Calculated properties

C34H24Se2 (C2/c) by r2SCAN+D3(BJ) => average of the 2 shortest interatomic distances from the Se site 1.898 Å
C25H23NSe (C2) by rVV10 => average of the 2 shortest interatomic distances from the Se site 2.004 Å